{"compound": "Mg6GeO8", "space_group": "Fm-3m", "method": "v2-sregTM", "electron band mass [m0]": 0.36}
{"compound": "V3Ta", "space_group": "Fm-3m", "method": "HSE06", "remark": "without LO-TO splitting", "maximum zone-center phonon frequency (no LO-TO splitting) [1/cm]": 232}
{"compound": "Al4ZnSb4S", "space_group": "R3m", "system": "+2.25% shear strain between [0001] and [1-100]", "method": "r2SCAN", "calculated band gap [eV]": 0.71}
{"compound": "InNiSc2", "space_group": "P4/mmm", "method": "MACE-MPA-0 (machine-learned potential)", "remark": "without LO-TO splitting", "maximum zone-center phonon frequency (no LO-TO splitting) [1/cm]": 207}
{"compound": "SnCoMg2", "space_group": "P63/mmc", "method": "BLYP", "remark": "doubtful: it includes the strain energy of another functional's geometry", "formation energy per atom [eV/atom]": -0.07}
{"compound": "Hf2ZrN", "space_group": "Cmmm", "system": "-1.2% uniaxial strain along [010]", "method": "r2SCAN", "V/N [Å^3/atom]": 17.5}
{"compound": "BaSiP2O8", "space_group": "C2/m", "system": "-3% uniaxial strain along [010], other dimensions held", "method": "AK13", "calculated band gap [eV]": 7.75}
{"compound": "ordered NaSn0.5Ge0.5Cl3", "space_group": "R3", "system": "-0.5% uniaxial strain along [1-100]", "method": "LDA", "strain energy [meV per atom]": 0.013, "uniaxial tensile stress (negative in compression) [GPa]": -0.041}